Calculated properties

Compound; Space group; System; Method; Remark; Highest optical phonon frequency at Γ [cm^-1]
CuPt; P4/mmm, tetragonal; -; HSE; without LO-TO splitting; 226
ordered Hf0.25Zr0.75Se1.5Te0.5; P3m1, trigonal; under biaxial strain of +0.75% in the (0001) plane; rVV10; without LO-TO splitting; 236
Pt2Pd2Hg; Immm, orthorhombic; -; r²SCAN; without LO-TO splitting; 178
ordered HgSe0.75S0.25; Amm2, orthorhombic; pressurized to 2 GPa; r²SCAN; without LO-TO splitting; 256